{"compound": "B-substituted Al₀.₆₇Sc₀.₃₃N in the zinc blende structure, with a B cation site fraction of 4.17%", "system": "fully relaxed, single Al₃₀Sc₁₆B₂N₄₈ SQS", "method": "r2SCAN+rVV10", "effective CN of N": 3.7, "average bond distance of N to its bonded neighbors [Å]": 1.922}
{"compound": "amorphous In-Ga-Zn oxide (In:Ga:Zn = 1:2:1)", "system": "O atom (bonded to 1 In and 3 Ga; 3.86 Å from the defect) at interstitial H (charge -1; as H on metal; nearest metals Zn at 1.7 Å, Ga at 1.9 Å, Ga at 2.5 Å, Ga at 2.8 Å and Zn at 3.1 Å)", "method": "HSE06 on r2SCAN geometries", "remark": "such values missed their lab check; a learned potential made the glass; usually not the lowest form at this charge; includes a lasting rearrangement of the glass", "¹⁷O C_Q [MHz]": 2.89}
{"compound": "hcp sodium", "method": "RPBE + Boltzmann transport with electron-phonon scattering", "electrical resistivity due to phonon scattering at 295 K, current along a [μΩ-cm]": 4.16, "c-axis phonon-limited resistivity at 295 K [μΩ-cm]": 4.19, "phonon-limited electrical resistivity at 295 K from the direction-averaged conductivity [μΩ-cm]": 4.17, "carrier mean free path of the electrons at 295 K, as the ρλ product over the electron-phonon resistivity [nm]": 35.4}
{"compound": "amorphous In-Ga-Zn-O (In:Ga:Zn = 1:1:4)", "system": "Ga atom (bonded to 4 O; 3.18 Å from the defect) at an O vacancy holding two H (charge 0; as two H on metals; the missing O was bonded to 1 In and 3 Zn; nearest metals Zn at 1.9 Å, Zn at 2.1 Å, Zn at 2.3 Å, In at 2.6 Å and Zn at 3.1 Å)", "method": "r2SCAN meta-GGA", "remark": "such values missed their lab check; a learned potential made the glass", "⁷¹Ga C_Q [MHz]": 11.3, "EFG tensor asymmetry": 0.39}
{"compound": "Rh/Rh(111), single adatom at an A-type step with alternating Rh and Si edge atoms", "method": "DFT (PBEsol)", "remark": "the adatom is metastable, as it's lower once it enters or rearranges the surface; the added element's arrangement is assumed", "shortest distance to an Si atom at the bottom of the step [Å]": 2.35, "QTAIM charge at the foot of the step [e]": -0.24, "size of the Hirshfeld local spin moment at the step foot [Bohr magnetons]": 0.00}
{"compound": "Ni-terminated δ-Ni₂Si(100) with I substituted for one Si atom 3.5 Å below the surface", "system": "lattice constants ordered b < a < c, iodine displaced from the site upon relaxation", "method": "BEEF-vdW on rescaled rev-vdW-DF2 geometries", "remark": "the same calculation in rev-vdW-DF2 missed its lab check on pure metals; the clean slab may be magnetic; a host atom moved far off its site", "E_sub (I from HI(g) − ½H₂(g), Si to Si(s)) [eV]": 3.66}
{"compound": "monoclinic hafnium dioxide", "system": "Cu interstitial, charge +1, atom: Cu with 4 O at 1.91 to 2.44 Å and 4 Hf at 2.57 to 2.84 Å, part of the defect", "method": "HSE06 ΔSCF on r2SCAN geometries", "remark": "such values missed their lab check, which had only other elements", "Cu 2p core-level binding energy shift relative to substitutional Cu on the Hf site in charge state -3 [eV]": 3.31}
{"compound": "gas-phase reaction Ga(CH₃)₃ + HCl → Ga(CH₃)₂Cl + CH₄", "method": "PBE0-D3(BJ)//ωB97X-D3(BJ)", "molar reaction enthalpy ΔrH at T = 298 K [kJ/mol]": -152.4}